| crystal | symmetry | system | functional | remark | result |
|---|---|---|---|---|---|
| TiMoAu | P4/nmm | on the lattice of TiNbAu | DFT-LDA | - | electronic DOS in a window of about ±0.2 eV centered on the Fermi energy 0.589 states/eV per atom |
| Au2Al | Cmc21 | - | HSE | doubtful: it relaxed to a cell whose proportions differ from the given one's by over 8% | electronic DOS in a window of about ±0.2 eV centered on the Fermi energy 0.245 states/eV per atom |
| CoPt$_2$NiSi$_2$ | R3m | +1.5% biaxial strain in the (0001) plane, other dimensions held | HSE | - | electronic DOS in a window of about ±0.2 eV centered on the Fermi energy 0.221 states/eV per atom; strain energy E$_s$ 9.525 meV atom⁻¹; half-trace of the in-plane stress tensor (compression negative) 7.262 GPa |
| Ga2AlBSb4 | P3m1 | - | GGA-PBEsol | - | electronic DOS in a window of about ±0.2 eV centered on the Fermi energy 0.057 states/eV per atom; shear modulus (VRH average) 33.77 GPa; Hill-averaged Young's modulus 85.11 GPa; single-crystal elastic constant C11 103.4 GPa; single-crystal elastic constant C12 37.10 GPa; single-crystal elastic constant C13 28.27 GPa |
| SnSi3 | Pmma | -2% uniaxial strain along [001] | r²SCAN | - | electronic DOS in a window of about ±0.2 eV centered on the Fermi energy 0.091 states/eV per atom; strain energy E$_s$ 2.971 meV atom⁻¹; stress along the uniaxial loading direction (positive for tension) -2.010 GPa |
| Zr$_2$S$_2$SeTe | P3m1 | - | BEEF-vdW | - | electronic DOS in a window of about ±0.2 eV centered on the Fermi energy 0.275 states/eV per atom |
| FeIrSi2 | P4/mmm | - | BLYP | - | electronic DOS in a window of about ±0.2 eV centered on the Fermi energy 0.420 states/eV per atom; average band velocity magnitude at E$_F$ 5.419 10⁵ m/s |
| SrCr$_2$C$_2$ | I4/mmm | -1% biaxial strain in the (001) plane | r2SCAN+rVV10 | - | electronic DOS in a window of about ±0.2 eV centered on the Fermi energy 0.584 states/eV per atom; near-E$_F$ spin polarization 37.65 %; largest single-site spin moment (m$_{max}$) 1.672 μB |
| Hf2Ir | I4/mcm | - | GGA-PBEsol | - | electronic DOS in a window of about ±0.2 eV centered on the Fermi energy 0.967 states/eV per atom |
| RhIn2 | P4/mmm | on the lattice of CoIn2 | BEEF-vdW | - | electronic DOS in a window of about ±0.2 eV centered on the Fermi energy 0.471 states/eV per atom; average band velocity magnitude at E$_F$ 7.439 10⁵ m/s |
| IrPt4 | I4/m | -1% uniaxial strain along [110] | r²SCAN | - | electronic DOS in a window of about ±0.2 eV centered on the Fermi energy 1.449 states/eV per atom; strain energy E$_s$ 1.119 meV atom⁻¹; stress along the uniaxial loading direction (positive for tension) -2.479 GPa |
| TiSn$_2$ | I4/mcm | - | r2SCAN+D3(BJ)+SOC | - | electronic DOS in a window of about ±0.2 eV centered on the Fermi energy 0.549 states/eV per atom |
| CaLiAs | I4/mmm | - | OFR2 | - | electronic DOS in a window of about ±0.2 eV centered on the Fermi energy 0.156 states/eV per atom |
| FeIn | P4/mmm | - | PBEsol+SOC | - | electronic DOS in a window of about ±0.2 eV centered on the Fermi energy 1.281 states/eV per atom; largest single-site spin moment (m$_{max}$) 2.110 μB; largest magnitude of the atomic orbital moment μ$_L$ 0.104 μB |
| Ru7Al2 | P-3m1 | - | OFR2 | - | electronic DOS in a window of about ±0.2 eV centered on the Fermi energy 0.921 states/eV per atom; near-E$_F$ spin polarization -12.24 %; largest single-site spin moment (m$_{max}$) 1.208 μB |
| VPtSSe3 | Pm | - | rev-vdW-DF2+SOC | - | electronic DOS in a window of about ±0.2 eV centered on the Fermi energy 0.333 states/eV per atom; largest single-site spin moment (m$_{max}$) 1.062 μB; largest magnitude of the atomic orbital moment μ$_L$ 0.015 μB |